{"formula": "MgCdIn4S8", "sg": "R3m, No. 160", "xc": "HSE06", "calculated bandgap [eV]": 1.69}
{"formula": "NaBi2US6", "sg": "R3", "xc": "r2SCAN+rVV10", "sulfur 3p occupation number per atom": 4.6, "DOS-weighted average of E − E_VBM over occupied S 3p states [eV]": -2.03}
{"formula": "C6H2K2N2O4", "sg": "Pnma, No. 62", "xc": "HSE06", "calculated bandgap [eV]": 3.83}
{"formula": "HoAlF6", "sg": "Fm-3m, No. 225", "xc": "r2SCAN shifted to the HSE06 gap", "remark": "4f levels left out", "n∞": 1.36, "ion-clamped dielectric constant": 1.86, "589 nm refractive index": 1.37, "V-number": 110, "direct absorption edge (α = 1 μm⁻¹) [eV]": 10.20, "calculated absorption onset relative to the band gap [eV]": 0.66}
{"formula": "NaMnInCl4", "sg": "P21/m, No. 11", "xc": "r2SCAN+U+rVV10", "total magnetic moment per atom [μB/atom]": 0.00}
{"formula": "MgInNpCl6", "sg": "P-31c, No. 163", "xc": "r2SCAN+rVV10", "E_hull [meV atom⁻¹]": 89, "atomization energy per atom [eV atom⁻¹]": 3.92, "crystal density [g/cm3]": 3.64, "ΔEf with SOC [eV atom⁻¹]": -1.974}
{"formula": "TlTaCl6", "sg": "C2/c, No. 15", "xc": "r2SCAN+rVV10", "average electron effective mass [m_0]": 1.70}
{"formula": "antiperovskite Mg3AsN", "sg": "Pm-3m, No. 221", "xc": "r2SCAN", "bulk modulus divided by modulus of rigidity": 1.19, "speed of sound (longitudinal) [km/s]": 7.48, "transverse acoustic velocity [km/s]": 4.71, "average acoustic velocity [km/s]": 5.19, "Debye temperature (ΘD) [K]": 628, "minimum lattice thermal conductivity [W/(m K)]": 1.6}
{"formula": "C3H10Br3NSn", "sg": "P21", "xc": "r2SCAN+rVV10 shifted to the HSE06 gap", "n∞": 1.91, "ion-clamped dielectric constant": 3.65, "589 nm refractive index": 2.00, "optical birefringence (λ → ∞)": 0.049, "double refraction for 589 nm light": 0.071, "V-number": 12}
{"formula": "Pd2Au2Al", "sg": "I4/mmm, No. 139", "xc": "r2SCAN", "total DOS at the Fermi energy calculated with SOC [per eV per atom]": 0.30}
{"formula": "Ti5Zn3", "sg": "P4/mmm, No. 123", "xc": "r2SCAN", "Ti 3d contribution to N(EF) in states per eV per Ti atom": 0.92, "Zn 3d contribution to N(EF) in states per eV per Zn atom": 0.016}
{"formula": "Au8ZnSn2", "sg": "C2/m, No. 12", "xc": "r2SCAN", "intensity reflection coefficient at 450 nm [%]": 65, "intensity reflection coefficient at 550 nm [%]": 73, "intensity reflection coefficient at 633 nm [%]": 77, "intensity reflection coefficient at 650 nm [%]": 78}